Calculated properties

r2SCAN+rVV10 run on single Si adatom supported on a WS2 monolayer sheet finished: shortest interatomic distance to S at the top of the lowest hopping barrier = 2.24 Å, Δz from the clean surface's topmost atom, at the saddle point of the hop with the lowest activation energy = 1.84 Å, Bader charge at the transition state for the most favourable hop = 0.64 e, magnitude of the adatom's Hirshfeld magnetic moment (spin only) at the easiest hop's transition state = 0.19 Bohr magnetons
r2SCAN+rVV10 run on one palladium atom adsorbed on a 1T-phase HfS2 monolayer finished: nearest-neighbor S distance at the lowest-energy site = 2.35 Å, elevation above the unadsorbed surface's outermost atom at the energetically lowest site = 0.69 Å, Bader charge in the ground-state adsorption site = 0.02 e, abs(μ_spin) on the adatom (Hirshfeld, lowest site) = 0.00 Bohr magnetons
r2SCAN+rVV10 run on a single Bi adatom on monolayer 1T-SnS2 (remark: may depend on the cell and k-mesh) finished: nearest-neighbor S distance at the lowest-energy site = 2.67 Å, elevation above the unadsorbed surface's outermost atom at the energetically lowest site = 0.85 Å, Bader charge in the ground-state adsorption site = 1.01 e, abs(μ_spin) on the adatom (Hirshfeld, lowest site) = 0.00 Bohr magnetons